Formula	System	Functional	Remark	E(+2/+1) − E_V in terms of the 4H-SiC valence band edge [eV]	E(+1/0) − E_V in terms of the 4H-SiC valence band edge [eV]
O vacancy near the interface of SiO2 on polar 4H-SiC surfaces	3.8 Å into the amorphous SiO2 from interface 2, the C face, (000-1), of 4H-SiC against SiO2, at a site bonded to 2 Si	TASK	one site in one model; a metastable level in HSE06; the same calculation in HSE06 missed its lab check	1.53	0.06